1. Ca2RhAl3 in No. 166, substitutional Sr impurity at the Ca site, sublattice concentration 1/8: optB86b-vdW density of states within about 0.4 eV of the Fermi level 0.520 states/eV per atom
2. Cu2Sb-type manganese aluminum germanide in No. 129, substitutional Co impurity at the Al site, sublattice concentration 1/8: HSEsol density of states within about 0.4 eV of the Fermi level 0.289 states/eV per atom, spin polarisation near the Fermi level -20.93 %, net spin moment of the cell 27.77 μB, largest spin moment on one atom 3.531 μB
3. Sc4AgZn2In in No. 166, substitutional Ga impurity at the Zn site, sublattice concentration 1/8: TM density of states within about 0.4 eV of the Fermi level 0.818 states/eV per atom
4. Pd6AuSb2 in No. 12, neutral Au monovacancy, periodic cell with 36 atoms: r²SCAN density of states within about 0.4 eV of the Fermi level 0.418 states/eV per atom
5. Au4Ag3Bi in No. 51, neutral Ag monovacancy (site 3 of 3), periodic cell with 32 atoms: r²SCAN (remark: doubtful) density of states within about 0.4 eV of the Fermi level 0.269 states/eV per atom
6. Sc3ZrO in No. 8, neutral Sc monovacancy (site 2 of 4), periodic cell with 30 atoms: r²SCAN density of states within about 0.4 eV of the Fermi level 0.986 states/eV per atom
7. ordered Mo1.5W0.5S3 in No. 6: PBEsol density of states within about 0.4 eV of the Fermi level 0.394 states/eV per atom, energy of mixing from Mo2S3 and W2S3 in the P21/m structure -7.149 meV/atom
8. MoSi2-type Ti2Pd, substitutional Al impurity at the Ti site, sublattice concentration 1/18: HSEsol density of states within about 0.4 eV of the Fermi level 0.523 states/eV per atom
9. Sc5Si3 in No. 193, substitutional Mo impurity at the Sc site (15-fold site), sublattice concentration 1/20: LDA density of states within about 0.4 eV of the Fermi level 0.710 states/eV per atom
10. Nb4TaIr11 in No. 123, mid pair: HSE06 density of states within about 0.4 eV of the Fermi level 0.376 states/eV per atom
11. bcc tantalum metal, Re substitutional, sublattice concentration 1/32: PBEsol density of states within about 0.4 eV of the Fermi level 1.210 states/eV per atom
12. Au4Ag2Sn3 in C2/m: r²SCAN density of states within about 0.4 eV of the Fermi level 0.299 states/eV per atom
13. copper(II) oxide (CuO) in No. 131, substitutional Pd impurity at the Cu site, sublattice concentration 1/16: r2SCAN+D3(BJ) (remark: doubtful: a missing or small moment may come from starting with too little spin, or none) density of states within about 0.4 eV of the Fermi level 0.553 states/eV per atom
14. Zr6IrTe2 in No. 157, substitutional Ti impurity at the Zr site (14-fold site), sublattice concentration 1/18: PBEsol density of states within about 0.4 eV of the Fermi level 0.724 states/eV per atom
15. CaCo5 in No. 191, substitutional Ta impurity at the Ca site, sublattice concentration 1/6: BEEF-vdW density of states within about 0.4 eV of the Fermi level 1.338 states/eV per atom, spin polarisation near the Fermi level -74.32 %, net spin moment of the cell 44.83 μB, largest spin moment on one atom 1.671 μB
16. Cu3Zn in No. 139, substitutional Au impurity at the Cu site (site 2 of 2), sublattice concentration 1/24: SCAN+rVV10 density of states within about 0.4 eV of the Fermi level 0.265 states/eV per atom
17. Sc2Pd4ZnIn in No. 166, substitutional Sn impurity at the In site, sublattice concentration 1/4: r2SCAN+SOC density of states within about 0.4 eV of the Fermi level 0.486 states/eV per atom
18. L12 ScAl3 in Pm-3m, neutral Sc-on-Al antisite, 32-atom cell: rev-vdW-DF2 density of states within about 0.4 eV of the Fermi level 0.381 states/eV per atom
19. ScIr6Si4 in No. 187, substitutional Bi impurity at the Si site (6-fold site), sublattice concentration 1/12: PBEsol density of states within about 0.4 eV of the Fermi level 0.369 states/eV per atom
20. Ta4Nb2C3 in No. 157, neutral Ta interstitial, periodic cell with 27 atoms: r2SCAN+SOC density of states within about 0.4 eV of the Fermi level 0.318 states/eV per atom
21. ordered W1.5Mo1.5Al in No. 155, neutral Mo monovacancy, periodic cell with 32 atoms: rev-vdW-DF2 density of states within about 0.4 eV of the Fermi level 0.509 states/eV per atom
22. Sc2CoAl3 in P63/mmc: EV93 density of states within about 0.4 eV of the Fermi level 0.716 states/eV per atom
23. VMo2S4 in No. 2: EV93 density of states within about 0.4 eV of the Fermi level 0.463 states/eV per atom, largest spin moment on one atom 1.783 μB
24. BaPdP in P-6m2, neutral Pd vacancy, 24-atom cell: HLE17 (remark: doubtful) density of states within about 0.4 eV of the Fermi level 0.492 states/eV per atom